tetragonal Cs₄Cu₁₀Au₅ (P4/n, no. 85), wavelength: 633, thickness: 10
functional: r2SCAN
a* minus b* in the CIE L*a*b* colour space: -1.0

cubic Sc₄SbTe₃ (Pm3̄m, no. 221)
functional: r2SCAN
a* minus b* in the CIE L*a*b* colour space: 10

cubic Cu₄ZnGa₄Al₃ (P4̄3m, no. 215)
functional: r2SCAN
a* minus b* in the CIE L*a*b* colour space: 25

cubic NiCu₃Ga₄Al₄ (P4̄3m, no. 215)
functional: r2SCAN
a* minus b* in the CIE L*a*b* colour space: 40